formula	space group	system	functional	DOS within ~0.2 eV of EF [states/eV per atom]
Ag4Zn5	I4/mmm	(100) surface, 16.5 Å film	r²SCAN+SOC	0.297